r2SCAN+rVV10 predicts that palladium on the molybdenum site in wolframite-type magnesium molybdate (1-in-4 replacement) has a total spin magnetic moment of the cell of 2 μB and a maximum local spin moment of 0.716 μB.